DFT results

rhombohedral NaMgScSe₃ [R3m, no. 160] | hybrid DFT (HSE06) | calculated least direct gap 3.12 eV